First-principles data

Al3BN4 (space group P-43m) by RS-DDH → calculated smallest direct gap 5.150 eV